Within DFT-PBEsol, a slab model of the (100) surface of In₂AuPd₂ (~11 Å thick, indexed on the ordered crystal's axes, outermost In replaced by Sn) is found to have a density of states within about 0.2 eV of the Fermi level of 0.363 states/eV per atom.
Within HISS, a (101̄0)-oriented rhombohedral MoTa₆ surface (R3̄) (10.5 Å thin film) is found to have a calculated band gap of 0.0 eV.
Neutral Se(Ni) (4-fold site) in tetragonal Ni₅AgSe₈ (I4̄m2) (supercell of 28 atoms) was studied in DFT-r2SCAN, where its mean outward shift of the defect site's first shell of neighbours equals 0.248 Å and its largest shift of a host atom equals 0.318 Å.
Within TM, Cd(Zn) (site 1 of 2) in orthorhombic ZnSn₃O₄ (Amm2) (1 of 4 replaced) (remark: doubtful: it includes the strain energy of another functional's geometry) is found to have a substitution energy of 0.2 eV.